Calculations on positive charge carriers (holes) in Cu4HfS4 (I-42m) with r2SCAN + spin-orbit coupling yield a Seebeck coefficient at 300 K and a carrier concentration of 1e+18 cm⁻³ of 636 μV K⁻¹, a Seebeck coefficient at 300 K and a carrier concentration of 1e+19 cm⁻³ of 440 μV K⁻¹, a Seebeck coefficient at 300 K and a carrier concentration of 1e+20 cm⁻³ of 260 μV K⁻¹ and a Seebeck coefficient at 300 K and a carrier concentration of 1e+21 cm⁻³ of 144 μV K⁻¹.
With HSE06 + spin-orbit coupling, we obtain for conduction electrons in Ca3Ti2O7 (I4/mmm) a Seebeck coefficient at 300 K and a carrier concentration of 1e+18 cm⁻³ of -509 μV K⁻¹, a Seebeck coefficient at 300 K and a carrier concentration of 1e+19 cm⁻³ of -312 μV K⁻¹, a Seebeck coefficient at 300 K and a carrier concentration of 1e+20 cm⁻³ of -132 μV K⁻¹ and a Seebeck coefficient at 300 K and a carrier concentration of 1e+21 cm⁻³ of -26 μV K⁻¹.
Calculations on conduction electrons in CsSbClF3 (I-42m) with HSE06 + spin-orbit coupling yield a Seebeck coefficient at 300 K and a carrier concentration of 1e+18 cm⁻³ of -650 μV K⁻¹, a Seebeck coefficient at 300 K and a carrier concentration of 1e+19 cm⁻³ of -452 μV K⁻¹, a Seebeck coefficient at 300 K and a carrier concentration of 1e+20 cm⁻³ of -257 μV K⁻¹ and a Seebeck coefficient at 300 K and a carrier concentration of 1e+21 cm⁻³ of -82 μV K⁻¹.
Calculations on conduction electrons in Sb3O4Cl (P2/c) with HSE06 + spin-orbit coupling yield a Seebeck coefficient at 300 K and a carrier concentration of 1e+18 cm⁻³ of -578 μV K⁻¹, a Seebeck coefficient at 300 K and a carrier concentration of 1e+19 cm⁻³ of -380 μV K⁻¹, a Seebeck coefficient at 300 K and a carrier concentration of 1e+20 cm⁻³ of -192 μV K⁻¹ and a Seebeck coefficient at 300 K and a carrier concentration of 1e+21 cm⁻³ of -74 μV K⁻¹.
With HSE06 + spin-orbit coupling, we obtain for positive charge carriers (holes) in CuRhS2 (R-3m) a Seebeck coefficient at 300 K and a carrier concentration of 1e+18 cm⁻³ of 666 μV K⁻¹, a Seebeck coefficient at 300 K and a carrier concentration of 1e+19 cm⁻³ of 468 μV K⁻¹, a Seebeck coefficient at 300 K and a carrier concentration of 1e+20 cm⁻³ of 270 μV K⁻¹ and a Seebeck coefficient at 300 K and a carrier concentration of 1e+21 cm⁻³ of 88 μV K⁻¹.
With r2SCAN + spin-orbit coupling, we obtain for positive charge carriers (holes) in TaPtTe5 (Cmcm) (remark: The undoped crystal's own electrons and holes change the coefficient by 10 μV/K or more up to 10²¹ per cm³ at 300 K, up to 10²¹ at 600 K and up to 10²¹ at 900 K, and the second set's often at heavier doping and lower temperature too. Those values, of which some even have their sign reversed, hang on the overlap, and on giving electrons and holes the same relaxation time. r2SCAN can close a real gap) a Seebeck coefficient at 300 K and a carrier concentration of 1e+18 cm⁻³ of 4 μV K⁻¹, a Seebeck coefficient at 300 K and a carrier concentration of 1e+19 cm⁻³ of 4 μV K⁻¹, a Seebeck coefficient at 300 K and a carrier concentration of 1e+20 cm⁻³ of 4 μV K⁻¹ and a Seebeck coefficient at 300 K and a carrier concentration of 1e+21 cm⁻³ of -1 μV K⁻¹.
With HSE06 + spin-orbit coupling, we obtain for conduction electrons in LiIn(IO3)4 (P-1) a Seebeck coefficient at 300 K and a carrier concentration of 1e+18 cm⁻³ of -572 μV K⁻¹, a Seebeck coefficient at 300 K and a carrier concentration of 1e+19 cm⁻³ of -374 μV K⁻¹, a Seebeck coefficient at 300 K and a carrier concentration of 1e+20 cm⁻³ of -186 μV K⁻¹ and a Seebeck coefficient at 300 K and a carrier concentration of 1e+21 cm⁻³ of -50 μV K⁻¹.
Calculations on conduction electrons in ordered Bi2Te0.5S2.5 (C2/m) with r2SCAN + spin-orbit coupling (remark: The undoped crystal's own electrons and holes change the coefficient by 10 μV/K or more up to 10¹⁸ per cm³ at 300 K, up to 10¹⁹ at 600 K and up to 10²⁰ at 900 K, and the second set's often at heavier doping and lower temperature too. Those values hang on the gap, and on giving electrons and holes the same relaxation time. r2SCAN usually makes a gap too narrow. HSE06 gives these bands a gap of 0.33 eV) yield a Seebeck coefficient at 300 K and a carrier concentration of 1e+18 cm⁻³ of -352 μV K⁻¹, a Seebeck coefficient at 300 K and a carrier concentration of 1e+19 cm⁻³ of -201 μV K⁻¹ and a Seebeck coefficient at 300 K and a carrier concentration of 1e+20 cm⁻³ of -66 μV K⁻¹.
With HSE06 + spin-orbit coupling, we obtain for conduction electrons in ordered Ga0.5Al0.5O (R-3m) a Seebeck coefficient at 300 K and a carrier concentration of 1e+18 cm⁻³ of 154 μV K⁻¹, a Seebeck coefficient at 300 K and a carrier concentration of 1e+19 cm⁻³ of -172 μV K⁻¹, a Seebeck coefficient at 300 K and a carrier concentration of 1e+20 cm⁻³ of -153 μV K⁻¹ and a Seebeck coefficient at 300 K and a carrier concentration of 1e+21 cm⁻³ of -36 μV K⁻¹.
Calculations on holes in SrHfO3 (Imma) with HSE06 + spin-orbit coupling yield a Seebeck coefficient at 300 K and a carrier concentration of 1e+18 cm⁻³ of 711 μV K⁻¹, a Seebeck coefficient at 300 K and a carrier concentration of 1e+19 cm⁻³ of 513 μV K⁻¹, a Seebeck coefficient at 300 K and a carrier concentration of 1e+20 cm⁻³ of 321 μV K⁻¹ and a Seebeck coefficient at 300 K and a carrier concentration of 1e+21 cm⁻³ of 161 μV K⁻¹.
With HSE06 + spin-orbit coupling, we obtain for electrons in LaAu3Sc4O12 (Im-3) a Seebeck coefficient at 300 K and a carrier concentration of 1e+18 cm⁻³ of -636 μV K⁻¹, a Seebeck coefficient at 300 K and a carrier concentration of 1e+19 cm⁻³ of -438 μV K⁻¹, a Seebeck coefficient at 300 K and a carrier concentration of 1e+20 cm⁻³ of -247 μV K⁻¹ and a Seebeck coefficient at 300 K and a carrier concentration of 1e+21 cm⁻³ of -93 μV K⁻¹.
With HSE06 + spin-orbit coupling, we obtain for positive charge carriers (holes) in BaYGaS4 (P2_1/m) a Seebeck coefficient at 300 K and a carrier concentration of 1e+18 cm⁻³ of 548 μV K⁻¹, a Seebeck coefficient at 300 K and a carrier concentration of 1e+19 cm⁻³ of 352 μV K⁻¹, a Seebeck coefficient at 300 K and a carrier concentration of 1e+20 cm⁻³ of 172 μV K⁻¹ and a Seebeck coefficient at 300 K and a carrier concentration of 1e+21 cm⁻³ of 41 μV K⁻¹.
With r2SCAN + spin-orbit coupling, we obtain for electrons in Cs2Pb(NO3)2Cl2 (I41/amd) a Seebeck coefficient at 300 K and a carrier concentration of 1e+18 cm⁻³ of -506 μV K⁻¹, a Seebeck coefficient at 300 K and a carrier concentration of 1e+19 cm⁻³ of -307 μV K⁻¹, a Seebeck coefficient at 300 K and a carrier concentration of 1e+20 cm⁻³ of -109 μV K⁻¹ and a Seebeck coefficient at 300 K and a carrier concentration of 1e+21 cm⁻³ of -9 μV K⁻¹.
Calculations on positive charge carriers (holes) in BaTiTeO6 (P312) with r2SCAN + spin-orbit coupling yield a Seebeck coefficient at 300 K and a carrier concentration of 1e+18 cm⁻³ of 694 μV K⁻¹, a Seebeck coefficient at 300 K and a carrier concentration of 1e+19 cm⁻³ of 496 μV K⁻¹, a Seebeck coefficient at 300 K and a carrier concentration of 1e+20 cm⁻³ of 306 μV K⁻¹ and a Seebeck coefficient at 300 K and a carrier concentration of 1e+21 cm⁻³ of 144 μV K⁻¹.
With r2SCAN + spin-orbit coupling, we obtain for positive charge carriers (holes) in monoclinic aluminum niobate a Seebeck coefficient at 300 K and a carrier concentration of 1e+18 cm⁻³ of 736 μV K⁻¹, a Seebeck coefficient at 300 K and a carrier concentration of 1e+19 cm⁻³ of 538 μV K⁻¹, a Seebeck coefficient at 300 K and a carrier concentration of 1e+20 cm⁻³ of 342 μV K⁻¹ and a Seebeck coefficient at 300 K and a carrier concentration of 1e+21 cm⁻³ of 158 μV K⁻¹.
With HSE06 + spin-orbit coupling, we obtain for positive charge carriers (holes) in Ge2OF4 (Cc) (remark: The holes are so heavy that they may hop rather than move in bands, which the calculation assumes) a Seebeck coefficient at 300 K and a carrier concentration of 1e+18 cm⁻³ of 691 μV K⁻¹, a Seebeck coefficient at 300 K and a carrier concentration of 1e+19 cm⁻³ of 492 μV K⁻¹, a Seebeck coefficient at 300 K and a carrier concentration of 1e+20 cm⁻³ of 294 μV K⁻¹ and a Seebeck coefficient at 300 K and a carrier concentration of 1e+21 cm⁻³ of 112 μV K⁻¹.
With HSE06 + spin-orbit coupling, we obtain for positive charge carriers (holes) in AgIn5Se8 (P-42m) a Seebeck coefficient at 300 K and a carrier concentration of 1e+18 cm⁻³ of 695 μV K⁻¹, a Seebeck coefficient at 300 K and a carrier concentration of 1e+19 cm⁻³ of 497 μV K⁻¹, a Seebeck coefficient at 300 K and a carrier concentration of 1e+20 cm⁻³ of 299 μV K⁻¹ and a Seebeck coefficient at 300 K and a carrier concentration of 1e+21 cm⁻³ of 102 μV K⁻¹.
With HSE06 + spin-orbit coupling, we obtain for holes in MgBeSe2 (I-42d) a Seebeck coefficient at 300 K and a carrier concentration of 1e+18 cm⁻³ of 519 μV K⁻¹, a Seebeck coefficient at 300 K and a carrier concentration of 1e+19 cm⁻³ of 327 μV K⁻¹, a Seebeck coefficient at 300 K and a carrier concentration of 1e+20 cm⁻³ of 161 μV K⁻¹ and a Seebeck coefficient at 300 K and a carrier concentration of 1e+21 cm⁻³ of 55 μV K⁻¹.
With HSE06 + spin-orbit coupling, we obtain for holes in Sc4Zr3O12 (P1) (remark: The holes are so heavy that they may hop rather than move in bands, which the calculation assumes) a Seebeck coefficient at 300 K and a carrier concentration of 1e+18 cm⁻³ of 722 μV K⁻¹, a Seebeck coefficient at 300 K and a carrier concentration of 1e+19 cm⁻³ of 524 μV K⁻¹, a Seebeck coefficient at 300 K and a carrier concentration of 1e+20 cm⁻³ of 325 μV K⁻¹ and a Seebeck coefficient at 300 K and a carrier concentration of 1e+21 cm⁻³ of 126 μV K⁻¹.
Calculations on positive charge carriers (holes) in Y3CuGeS7 (P6_3) with r2SCAN + spin-orbit coupling yield a Seebeck coefficient at 300 K and a carrier concentration of 1e+18 cm⁻³ of 566 μV K⁻¹, a Seebeck coefficient at 300 K and a carrier concentration of 1e+19 cm⁻³ of 369 μV K⁻¹, a Seebeck coefficient at 300 K and a carrier concentration of 1e+20 cm⁻³ of 185 μV K⁻¹ and a Seebeck coefficient at 300 K and a carrier concentration of 1e+21 cm⁻³ of 46 μV K⁻¹.
With r2SCAN + spin-orbit coupling, we obtain for conduction electrons in double perovskite Sr2ScSbO6 (P2_1/c) a Seebeck coefficient at 300 K and a carrier concentration of 1e+18 cm⁻³ of -487 μV K⁻¹, a Seebeck coefficient at 300 K and a carrier concentration of 1e+19 cm⁻³ of -297 μV K⁻¹, a Seebeck coefficient at 300 K and a carrier concentration of 1e+20 cm⁻³ of -144 μV K⁻¹ and a Seebeck coefficient at 300 K and a carrier concentration of 1e+21 cm⁻³ of -42 μV K⁻¹.
Calculations on positive charge carriers (holes) in antimony trisulfide (P2_1/m) with r2SCAN + spin-orbit coupling (remark: The undoped crystal's own electrons and holes change the coefficient by 10 μV/K or more up to 10¹⁸ per cm³ at 900 K, and the second set's often at heavier doping and lower temperature too. Those values hang on the gap, and on giving electrons and holes the same relaxation time. r2SCAN usually makes a gap too narrow. HSE06 gives these bands a gap of 1.41 eV) yield a Seebeck coefficient at 300 K and a carrier concentration of 1e+18 cm⁻³ of 514 μV K⁻¹, a Seebeck coefficient at 300 K and a carrier concentration of 1e+19 cm⁻³ of 318 μV K⁻¹, a Seebeck coefficient at 300 K and a carrier concentration of 1e+20 cm⁻³ of 143 μV K⁻¹ and a Seebeck coefficient at 300 K and a carrier concentration of 1e+21 cm⁻³ of 53 μV K⁻¹.
With r2SCAN + spin-orbit coupling, we obtain for positive charge carriers (holes) in Cu2MgO4 (I4_1/a) (remark: The undoped crystal's own electrons and holes change the coefficient by 10 μV/K or more up to 10¹⁸ per cm³ at 600 K and up to 10¹⁹ at 900 K, and the second set's often at heavier doping and lower temperature too. Those values, of which some even have their sign reversed, hang on the gap, and on giving electrons and holes the same relaxation time. r2SCAN usually makes a gap too narrow; The holes are so heavy that they may hop rather than move in bands, which the calculation assumes) a Seebeck coefficient at 300 K and a carrier concentration of 1e+18 cm⁻³ of 784 μV K⁻¹, a Seebeck coefficient at 300 K and a carrier concentration of 1e+19 cm⁻³ of 586 μV K⁻¹, a Seebeck coefficient at 300 K and a carrier concentration of 1e+20 cm⁻³ of 388 μV K⁻¹ and a Seebeck coefficient at 300 K and a carrier concentration of 1e+21 cm⁻³ of 196 μV K⁻¹.
Calculations on positive charge carriers (holes) in BaPt(PO4)2 (C2/m) with r2SCAN + spin-orbit coupling yield a Seebeck coefficient at 300 K and a carrier concentration of 1e+18 cm⁻³ of 682 μV K⁻¹, a Seebeck coefficient at 300 K and a carrier concentration of 1e+19 cm⁻³ of 484 μV K⁻¹, a Seebeck coefficient at 300 K and a carrier concentration of 1e+20 cm⁻³ of 285 μV K⁻¹ and a Seebeck coefficient at 300 K and a carrier concentration of 1e+21 cm⁻³ of 96 μV K⁻¹.